A Zn atom (bonded to 5 O; 2.66 Å from the defect) at interstitial H (charge +1; as a hydroxyl; nearest metals In at 2.5 Å, Zn at 2.5 Å, Zn at 2.7 Å, Zn at 2.7 Å and In at 2.7 Å) in non-crystalline InGaZnO4 formed by cooling at 270 kelvin per picosecond was studied in HSE06 on r²SCAN geometries (remark: such values missed their lab check; a learned potential made the glass; the sign means little, as η is near 1), where its quadrupole coupling C_Q of ⁶⁷Zn equals -9.0 MHz.
Within LDA, ML NbOBr2 (structure type: NbOI2) (biaxial strain ε = -2%, relaxation started from a polar configuration) (remark: not checked against measurements; it has no polar well) is found to have a valence band maximum relative to the vacuum above of -5.842 eV and a conduction band minimum relative to the vacuum above of -5.168 eV.
magnesium- and zirconium-codoped wurtzite GaN, with 8.33% and 8.33% of cation sites occupied, respectively ((0001) film, 0% epitaxial strain, one Ga40Mg4Zr4N48 SQS supercell, single-domain state) was studied in PBEsol (remark: the same calculation in r2SCAN+rVV10 missed its lab check), where its piezoelectric constant d33,f of a clamped film (along its normal) equals 4.09 pm/V.
The V_W–H complex in C1 W1 (#187) (H adjacent to 1 C) was studied in r2SCAN, where its vibrational energy ħω of H in the fixed host (lowest of three modes) equals 80 meV, its vibrational energy ħω of H in the fixed host (middle of three modes) equals 139 meV and its vibrational energy ħω of H in the fixed host (highest of three modes) equals 293 meV.
Within RPBE, a single silver adatom on one pseudomorphic layer of Ag on Pt(111) (remark: the same calculation in r2SCAN+rVV10 missed its lab check on metal adatoms; the added element's arrangement is assumed) is found to have an adsorption energy from the free atom (negative if bound) of -1.672 eV.
Within LAK with a full core hole on r²SCAN geometries, the mean spectrum of 8 random O atoms in amorphous phase of In-Ga-Zn-O with 5:1:6 cation stoichiometry (sample 1, generated by quenching, no defect introduced, smeared by 1 eV, energy axis anchored to the peak position measured for ZnO) (remark: not checked against measurements; a learned potential made the glass) is found to have a peak cross-section of the O K-edge absorption (1st of 2 peaks) of 0.96 Mb and a peak cross-section of the O K-edge absorption (2nd of 2 peaks) of 0.80 Mb.
Within r²SCAN with HSE06 band edges, an interstitial Co atom (Co(i)) in Al7 N8 Sc1 (#8) (atomically ordered alloy) (remark: a lower state may be missing; a further charge may be stable) is found to have a highest stable charge of 3 e and a lowest stable charge of -1 e.
Within r²SCAN molecular dynamics, a primary Si recoil in Si (#227) (E_PKA = 24.8 eV, one run, T = 0 K, 144 atoms, CN = 4 (Si), initial velocity along [0.33 0.32 1], 30° off the PKA→bonded neighbor vector, impact parameter b = 1.2 Å to Si 2.0 Å ahead) is found to have a potential energy over the perfect crystal's (at 3.47 fs) of 1.64 eV, a potential energy over the perfect crystal's (at 5.28 fs) of 3.88 eV, a potential energy over the perfect crystal's (at 7.2 fs) of 6.80 eV, a potential energy over the perfect crystal's (at 11.67 fs) of 8.50 eV, a potential energy over the perfect crystal's (at 16.75 fs) of 6.43 eV and a potential energy over the perfect crystal's (at 24.58 fs) of 7.76 eV.
Within harmonic transition-state theory on RPBE//rev-vdW-DF2, the reaction Ru(EtCp)(dmpd)* + O* → Ru(cyclo[C(CHCH3)CHCHCHCH])(dmpd)* + OH* on Ru(0001) (dmpd: 2,4-dimethylpentadienyl) (remark: no saddle, and the path may rise further) is found to have a log10 of the backward rate constant in s⁻¹ (300 °C, per site at unit coverages) of -2.4.
Within PBE0-D3(BJ)//ωB97X-D3(BJ), the gas-phase conversion of MoOCl4 to MoO(NH2NH)Cl3 via protonolysis by N2H4 with release of HCl (remark: the same calculation in ωB97M-V missed its lab check on transition metals' reaction enthalpies) is found to have a reaction enthalpy at 298 K of -54.4 kJ/mol.
Within transition-state theory on r²SCAN+rVV10, the reaction [C2H5O]* + MoCl5 → Cl* + [C2H5O]MoCl4 at a full inhibitor layer of ethanol (bound by EtOH → C2H5O* + ½ H2; 6.7 per nm²), less one molecule per cell, on bare TiN(100) (1.78 nm² cell, gas at 10 Pa) (remark: not checked against measurements; no saddle was found; the adsorbed product is only the whole precursor, with a bridging ligand; the products lie above the transition state; with estimated vibrations) is found to have a log10 of the net rate per site in s⁻¹, ignoring competing reactions (250 °C) of -6.1, a log10 of the net rate per site in s⁻¹, ignoring competing reactions (400 °C) of -0.1 and a log10 of the net rate per site in s⁻¹, ignoring competing reactions (550 °C) of 3.5.
Within r2SCAN, a Ga atom (bonded to 5 O at 1.88 to 1.98 Å) in non-crystalline In-Ga oxide of metal composition In:Ga = 3:1 (pristine, quenched model 3) (remark: such values missed their lab check; a learned potential made the glass) is found to have a quadrupole coupling C_Q of ⁷¹Ga of 7.4 MHz and a field-gradient asymmetry η of 0.25.
The reaction [C11H19O2]* + HfCp(NMe2)3 → NMe2* + [C11H19O2]Hf(C5H5)(NMe2)2* (HfCp(NMe2)3 = (cyclopentadienyl)tris(dimethylamido)hafnium) at a full inhibitor layer of 2,2,6,6-tetramethyl-3,5-heptanedione (enol) (bound by Hthd → C11H19O2* + ½ H2; 1.3 per nm²) on clean W(110) surface (simulation cell cross-section 1.48 nm²) was studied in r²SCAN+rVV10 (remark: not checked against measurements; from a constrained structure, not a true saddle), where its transition-state energy (relative to the separated reactants) equals 5.31 eV and its activation barrier (from the adsorbed state) equals 6.09 eV.
the aqueous cleavage of the Si-Br bond of SiH(SiH3)2-Br (a cluster model of silicon after a halogen's etch) by water (3 further explicit waters, in pure water, associative path) was studied in LC-ωPBE-D3(BJ)/SMD//B3LYP-D4 (remark: this method missed its lab check; the change with temperature is unreliable; rough, as its top isn't a saddle), where its log10 of the Eyring rate per bond in s⁻¹ (80 °C, in pure water) equals 8.4 and its log10 of the Eyring rate per bond in s⁻¹ (160 °C, in pure water) equals 8.0.
interstitial H in a stack of monoclinic HfO2(010) between Mo(110) electrodes with 5.6 more O per nm² (1.6 angstrom from the electrode's outer atomic plane at interface no. 1, 9.4×10¹³ per square centimetre) was studied in HSE06 (remark: one site in one model), where its number of Bader electrons that the electrode gains from the defect equals -0.32 and its Bader charge of the H atom equals -0.50 e.
Within rev-vdW-DF2//r²SCAN+rVV10, the reaction 1/2 Cl2(g) → Cl(surface) on initially bare Mo(110), after adsorbing 7.2 Cl per nm² (0.84 nm² cell) (remark: r2SCAN+rVV10 missed its lab check) is found to have a mean reaction energy (from zero up to this coverage) of -2.89 eV and a mean reaction energy (from 4.8 per nm² up to this coverage) of -2.64 eV.
A Hg-on-Si substitution (Hg(Si)) in zinc-blende SiGe (ordered alloy, ground-state structure in each charge state) was studied in HSE06 (remark: not checked against measurements), where its lowest principal value of the elastic dipole (positive if it expands the crystal) (charge -1, Fermi level at the valence band top) equals 0.7 eV, its middle principal value of the elastic dipole (positive if it expands the crystal) (charge -1, Fermi level at the valence band top) equals 8.5 eV and its highest principal value of the elastic dipole (positive if it expands the crystal) (charge -1, Fermi level at the valence band top) equals 8.5 eV.
the reaction CHCHCHCHCCHC* → CCHCHCHCCHC* + H* on Ir(111) was studied in r²SCAN+rVV10//rev-vdW-DF2 (remark: not checked against measurements), where its reaction energy (each species adsorbed separately) equals -0.26 eV.
the O2 interstitial in amorphous In-Ga oxide with a cation ratio of In:Ga = 1:5 (void-adjacent site where it sits as triplet O2 in charge state 0, neither O bonded to a metal, EF at the CBM, relative to O2 gas) was studied in DD-PBE0 (remark: a learned potential made the glass; not checked against measurements, and a related check on crystals missed; without dispersion; one site in one model), where its formation energy (charge 0) equals 0.88 eV and its formation energy (charge -1) equals -0.68 eV.
Within PBEsol, NiSi (Pmmn) (with the a axis shorter than b) (remark: not checked against measurements) is found to have a ballistic conductance per area (across the (111) plane) of 0.562 ×10¹⁵ S/m² and a ballistic conductance per area (mean over all planes) of 0.575 ×10¹⁵ S/m².
Within r2SCAN, 4H-SiC (P63mc) with Ge on 0.781% of the Si sites (3.8×10²⁰ cm⁻³) (periodic array of neutral dopants, site beside 4 C (hexagonal), at the undoped r2SCAN lattice, site symmetry 3m) (remark: not checked against measurements; another form is close in energy, and other methods may prefer it) is found to have a mean nearest-neighbor distance of Ge of 1.959 Å, a shortest nearest-neighbor distance of Ge of 1.957 Å, a longest nearest-neighbor distance of Ge of 1.966 Å, a displacement of Ge from the lattice site of 0.00 Å, a mean nearest-neighbor distance of the replaced atom in the undoped host of 1.888 Å and a mean linear lattice strain if the cell were freed of 0.038 %.
one additional F atom incorporated in an amorphous MoN matrix (one simulated sample, most stable site, local environment of Mo at 2.12, 2.13 and 2.30 Å, neglecting zero-point motion) was studied in r2SCAN (remark: not checked against measurements; a most stable site has a host atom moved to another place, and a lower one may have been missed; a learned potential made the glass), where its solution energy at the most stable site (per atom, from F2 gas) equals -2.97 eV.
Within scalar-relativistic r²SCAN, the Ne + Ca system (two neutral atoms in free space) (lowest-lying state found, rV(r)/(Z_1Z_2) in atomic units) (remark: not checked against measurements) is found to have a screening function (2.6 Å apart) of 0.000189, a screening function (2.8 Å apart) of 0.000150, a screening function (3 Å apart) of 0.000117, a screening function (3.25 Å apart) of 8.18e-05 and a screening function (3.5 Å apart) of 5.23e-05.
Within r²SCAN+rVV10, MgCp2 adsorbed on bare α-quartz SiO2(0001), closed by siloxane bridges (coverage 0.70 per nm², intact) is found to have a shortest nonbonded distance from adsorbate H to surface O of 2.60 Å.
Within ωB97M-V/SMD//B3LYP-D4, the oxidation of the Ge–Si bond in the SiGe cluster model GeH(GeH3)(SiH3)-SiH3 by HO2⁻ in water (stepwise oxidation mechanism, 3 additional explicit waters, etchant concentration 1 mol/L) (remark: this method missed its lab check; ωB97M-V's barriers for Ge and SiGe are far above those from measured etch rates) is found to have a Gibbs energy barrier at 25 °C (largest rise from the reactants or any minimum reached first) of 42.6 kJ/mol, a log10 of the Eyring rate per bond in s⁻¹ (25 °C, 1 mol/L of etchant) of 5.3 and a log10 of the second-order Eyring rate constant per bond in L mol⁻¹ s⁻¹ (25 °C, dilute limit) of 5.3.
An O atom (neighbours Zn at 1.94 Å (which has 3 O), Zn at 1.96 Å (4 O), Zn at 2.11 Å (4 O), Zn at 2.26 Å (4 O); 2.72 Å from the defect) at an O vacancy (charge 0; the missing O was bonded to 1 In, 1 Ga and 2 Zn; nearest metals Ga at 1.7 Å, Zn at 1.7 Å, In at 1.8 Å, Zn at 2.3 Å and In at 3.4 Å) in amorphous phase of In-Ga-Zn-O with 1:1:2 cation stoichiometry was studied in HSE06 on r²SCAN geometries (remark: such values missed their lab check; a learned potential made the glass), where its quadrupole coupling C_Q of ¹⁷O equals 1.92 MHz and its field-gradient asymmetry η equals 0.76.
Within r2SCAN, a Br-on-O substitution (Br(O)) in α-Al2O3 (M_tot = 1 μ_B at q = +2, M_tot = 0 μ_B at q = +1, metastable state at q = +2) (remark: one charge is never the lowest (negative U); one charge would lose its carrier to a band; such barriers missed their lab check, and real ones can be far lower) is found to have a classical capture barrier from the configuration-coordinate curves (hole capture at charge +1) of 0.39 eV.
the third transition state in the aqueous oxidation of the Si-H bond of SiHF2-H by HO2⁻ (3 further explicit waters, etchant at 1 mol/L, multistep oxidation; at this point: Si-O forms and Si-O breaks) was studied in B3LYP-D4/C-PCM, where its Si-H distance (bond to the leaving group) equals 1.459 Å, its magnitude of the imaginary frequency equals 67 cm-1, its Si-O distance (forming bond) equals 2.809 Å and its angle between the forming bond and the bond to the leaving group equals 70 degrees.
Interstitial H next to interstitial O in HfO2 (Pca21) (charge +1, at a 3-fold site of O, C1 symmetry, local vibrational mode: the highest of 4, mainly a stretch of O-H) was studied in r2SCAN (remark: the structure may be metastable in r2SCAN), where its harmonic wavenumber equals 3619 cm-1, its harmonic wavenumber (D in place of the defect's H) equals 2632 cm-1 and its harmonic wavenumber (¹⁸O in place of ¹⁶O at an O 0.97 Å from the defect's H) equals 3608 cm-1.
germanium (space group Fd-3m) substitutionally doped with silicon to 6.8×10²⁰ atoms/cm³ (1.56 atomic percent) (periodic neutral impurities, r2SCAN lattice of the undoped host, spin-orbit coupling neglected, conduction band minimum taken at the L point) was studied in HSE06 on r²SCAN geometries (remark: not checked against measurements), where its number of free carriers per dopant in the host's bands equals 0.00 and its theoretical gap between the doped cell's filled and empty bands (at the sampled k-points) equals 0.717 eV.
Within HSE06 (partly with r²SCAN force constants) + T-matrix and Boltzmann transport, H on N's site in wurtzite AlN (P63mc) (charge +2, no free-carrier scattering, 1e20 defects/cm³, averaged over directions) (remark: the same calculation in r2SCAN missed its lab check on dopants that give free carriers; the defect's scattering is probably a little low) is found to have a lattice thermal conductivity at 300 K (with only the defect's force-constant change) of 165 W/(m K).
gaseous InMe2Et (name: ethyldimethylindium) was studied in ωB97M-V//ωB97X-D3(BJ), where its C 2p share of the orbital emptied by vertical ionization equals 72 %, its H 1s share of the orbital emptied by vertical ionization equals 11 %, its In 5p share of the orbital emptied by vertical ionization equals 10 % and its root-mean-square radius of the orbital emptied by vertical ionization equals 2.1 Å.